compound; symmetry; method; result
Au₂InSb; No. 6; r2SCAN; formation enthalpy -0.12 eV per atom
BaYFe₂O₅; No. 51; r2SCAN+U; "Pugh's ductility index (B/G) 2.26; longitudinal sound velocity vL 6.15 km/s; S-wave velocity VS 3.24 km/s; average sound velocity 3.63 km/s; Debye temp. 459 K; κ_min 1.3 W/(m·K)"